Computed values

Calculations on Sn2H4O2SSe in Pc with r²SCAN+rVV10 yield a mean distance from the Sn site to its 2 nearest neighbours of 1.701 Å.